crystal; space group; case; method; remark; result
diamond cubic elemental silicon; Fd-3m, no. 227; (Hᵢ + Pt_Si) complex, charge -1, C1 but nearly Cs symmetry, local vibrational mode: the highest of 3, mainly a stretch of Pt-H; DFT (r2SCAN); the ground state's spin is unsure; "H→D isotope shift of the defect's harmonic vibrational frequency -585.2 cm^-1; ν(H)/ν(D) (harmonic, H → D at the defect) 1.411"
fluorine substituting for oxygen in amorphous indium gallium zinc oxide (In:Ga:Zn = 1:2:1); -; at an O site originally bonded to Ga at 1.82 Å, Ga at 1.90 Å, In at 2.20 Å; HSE06 (relaxed in HSE06); "a learned potential made the glass; not checked against measurements; one site in one model"; "incorporation energy of ½F₂ into the O vacancy (initial charge 0, final charge +1, Fermi energy at the CBM, negative if exothermic) -4.25 eV; incorporation energy of ½F₂ into the O vacancy (initial charge +2, final charge +1, Fermi energy at the CBM, negative if exothermic) -4.31 eV"
hydrogenated amorphous SiCN with 39 atomic percent hydrogen (simulated as Si₃₆N₂₂C₂₈H₅₄); -; one Ne atom, at one cell's bottleneck, centred 1.96 Å from the nearest atom of the undisturbed glass, closest contact Ne to H 2.19 Å; transition-state theory on r²SCAN+rVV10; "not checked against measurements; the glass is a bond-switching model; uncertain by an order of magnitude or more; a real film may be far more permeable"; "cell-specific log10 permeability (mol/(m s Pa), dilute gas, T = 25 °C) -15.6; cell-specific log10 permeability (mol/(m s Pa), dilute gas, T = 200 °C) -14.8; cell-specific log10 permeability (mol/(m s Pa), dilute gas, T = 400 °C) -14.4"
HCOOH on Cl-precovered Mo(110) (8.9 Cl/nm²); -; 1.12 nm² cell; RPBE//rev-vdW-DF2; "the same calculation in rev-vdW-DF2 missed its lab check on clean surfaces; it binds differently on the clean surface"; adsorption energy penalty vs. the clean surface (positive = weaker binding) 0.76 eV
gas-phase dissociation GeH(NMe2) → GeH + NMe2; -; -; CCSD(T)//ωB97X-D3(BJ); not checked against measurements; BDE at 0 K 3.41 eV
amorphous InGaZnO4 of low density (5.53 g/cm³); -; "O atom (bonded to 3 In and 1 Ga; 2.69 Å from the defect) at interstitial H (charge -1; as H on metal; nearest metals Zn at 1.6 Å, Ga at 2.0 Å, Zn at 3.0 Å, Zn at 3.1 Å and In at 3.2 Å)"; LAK on r²SCAN geometries; "such values missed their lab check; a learned potential made the glass; usually not the lowest form at this charge"; C_Q(¹⁷O) -2.84 MHz
loss of one H atom from adsorbed CHCHCHCHC to the Ni(111) surface, leaving CHCCHCHC* and H*; -; -; RPBE//rev-vdW-DF2; not checked against measurements; ΔEr (each adsorbed species calculated separately) -0.29 eV
gaseous Mo(NtBu)H; -; name: (tert-butylimido)hydridomolybdenum; ωB97M-V without VV10//ωB97X-D3(BJ); -; magnitude of the dipole moment 1.29 D
the gas-phase reaction Ta(NEt2)5 → TaH(NEt2)4 + EtN=CHMe; -; -; PBE0-D3(BJ); -; "absolute value of the TS imaginary frequency 297 cm^-1; breaking C-H bond length in the transition state 1.863 Å; breaking Ta-N bond length in the transition state 2.388 Å; forming Ta-H bond length in the transition state 1.858 Å"
the aqueous cleavage of the Si-Ge bond of SiH(OH)2-GeH3 (a cluster model of SiGe) by HF2⁻; -; 3 further explicit waters, etchant at 1 mol/L, associative path; ωB97M-V/SMD//B3LYP-D4; this method missed its lab check; electronic energy of the post-reaction complex with respect to the separated reactants -153.8 kJ/mol
the reaction RuCp2* → Ru(cyclo[CCHCHCHCH])(Cp)* + H* on Al-terminated RuAl(100); -; -; harmonic transition-state theory on rev-vdW-DF2; "this method missed its lab check on barriers; the barrier may be too low, as DFT didn't follow the whole path"; "log10 of the forward rate constant in s⁻¹ at 200 °C 3.4; log10 of the forward rate constant in s⁻¹ at 300 °C 4.9; log10 of the forward rate constant in s⁻¹ at 400 °C 6.0; log10 of the reverse rate constant in s⁻¹ at 300 °C, per site at unit coverages -9.4; log10 γ at 300 °C, γ = reaction probability per gas-surface collision -6.5"
amorphous HfO₂/amorphous InGaZn₄O₇ heterostructure; -; "added N atom (bonded to 1 Ga at 1.90 Å and 3 Zn at 1.92 to 2.04 Å; 1.5 Å into the amorphous InGaZn4O7 from the interface) at an O vacancy with 2 N in place of 2 O beside it (charge 0; 1.1 Å into the amorphous InGaZn4O7 from the interface) in a stack"; PBEsol ΔSCF on HSE06 geometries; "atoms' shifts narrowly missed their lab check; one small model of the interface; includes a wider rearrangement of the stack"; binding energy (BE) of nitrogen 1s electrons referred to the top of the valence band of amorphous InGaZn₄O₇, calibrated using one measured line 395.24 eV
Al₂O₃ (amorphous); -; reaction Al-O + HCl → Al-Cl + H-O of one molecule with one Al-O bond, at one 1.83 Å bond picked as typical, with the attacked Al bonded to 5 O, and the leaving O to 3 Al at angles of 98° and 107° to the bond; PBE0-D3(BJ) on r²SCAN+rVV10 geometries; "the same calculation in r2SCAN+rVV10 missed its lab check on reaction energies; a learned potential made the glass; other bonds change too; the search is unsure in glasses with a metal; the molecule falls apart with no barrier; the attacked bond doesn't fully break"; energy change on reaction, starting from the free gas and the gas-free glass (negative when favoured) 3.36 eV
substrate-free ZrO₂ film with a thickness of 6 cation layers, cut parallel to the (001) plane of the polar Pca21 crystal; -; polar axis c, with 1 H2O taken up on each face and 1 × (H⁺ taken off on the positive face and H⁺ added on the negative face) per 27 Å² cell; r²SCAN+rVV10; not checked against measurements; "surface energy (mean of both faces, relative to the crystal and free H2O at 0 K) 0.83 J/m^2; E − E_ref (ref.: bulk monoclinic P21/c with isolated H₂O at 0 K) 264.3 meV per cation; relative energy of the parent bulk polymorph, referenced to bulk monoclinic P21/c 34.8 meV per cation"
(NH₂ + H)/AlN(10-10) at full coverage (one NH₂ atop each surface Al, one H atop each surface N); -; band of the symmetric C-H stretch of CH3 bonded to N (5 modes per cell) at the reacting site after the step N-H* + Hf(NMe2)4 → N-Hf(NMe2)3* + HNMe2, 0.9 nm² cell; r²SCAN+rVV10; "noisy force constants; the product may have lower forms"; "position of the band's lowest-lying mode in the harmonic approximation 2891 cm^-1; upper end of the band's harmonic frequency range 2921 cm^-1; band position in the harmonic approximation with the electric vector perpendicular to the surface 2914 cm^-1; harmonic wavenumber for an electric field parallel to the surface 2907 cm^-1"
amorphous HfO₂/amorphous InGaZnO₄ heterostructure; -; "In atom (bonded to 6 O at 2.11 to 2.33 Å; 4.5 Å into the amorphous InGaZnO4 from the interface) in a stack"; PBEsol ΔSCF on HSE06 geometries; "atoms' shifts narrowly missed their lab check; one small model of the interface"; "In 3d chemical shift from the average binding energy in the bulk-like region of the amorphous InGaZnO₄ -0.10 eV; In 3d BE shift due to initial-state effects, relative to the average BE inside the a-InGaZnO₄ layer -0.15 eV; ΔBE(In 3d) from final-state screening (vs. a-InGaZnO₄ interior average) 0.05 eV"